DFT results

Compound & System & Functional & Remark & Co-adsorption energy of both molecules before reaction (negative if bound) [eV] \\
\hline
α-cristobalite SiO$_2$(101) surface with 4.9 single silanols/nm² & etch step (*O)3Ti(OH) + HF(g) + H2O(g) → (*O)3TiF + H2O(g) + H2O(g) (HF replacing OH, with H2O as the proton's relay; Ti in place of the reacting Si atom), 1.63 nm² supercell & RPBE//r2SCAN+rVV10 & not checked against measurements; a lower adsorbed state, with the proton already passed, may exist & -0.66 \\